DFT results

1. silicon phosphide, two-dimensional crystal, bilayer, 180° twist, P above a hollow site: r2SCAN+D3(BJ) binding energy of the two layers 0.293 J/m²